Computed values

At the r²SCAN level, BaLaSn [I4/mmm] shows a ΔE_f of -0.7 eV per atom.
At the r²SCAN+U level, Ba2CeMnO5 [Imma] shows a density of 5.87 g/cm3 and a ΔE vs. competing phases of 12 meV/atom.
According to r²SCAN, Y4CoTe [R3m] has a volume of 27 Å3/atom.
According to r²SCAN, SrCo2Ge2 [I4/mmm] has an exothermicity of reaction with solid S of 3.54 eV per S atom and a weight gain in the first step of sulfur uptake of 9.1 %.